bare TiO2 anatase (101) surface, F atom (in C5HF6O2; bonded to C; one of 6 alike) of reacted hexafluoroacetylacetone (enol) (split into C5HF6O2 (on Ti) and H (on O)), coverage 0.86 per nm² by PBEsol ΔSCF on r2SCAN+rVV10 geometries (remark: its lab check passed, but had no case like this; other products may be lower) -> F 1s BE (vs. E_vac of the adsorbate-free surface, one-point calibration to experiment) 693.35 eV